Computed values

At the HSE06 ΔSCF on r2SCAN+rVV10 geometries level, an I atom (in HI2Si; bonded to Si; one of 2 alike) of reacted SiH2I2 (split into HI2Si (on O) and H (on Si)) on dried a-SiO₂ slab with a free OH coverage of 1.4 nm⁻² and strained Si exposed at the surface (adsorbate coverage of 0.69 per nm²) (remark: its lab check passed, but had no case like this; one small patch, and a learned potential made the glass; the surface is metastable, as it has a lower form; other products may be lower) shows an I 3d5/2 BE (vs. E_vac of the adsorbate-free surface, one-point calibration to experiment) of 625.99 eV.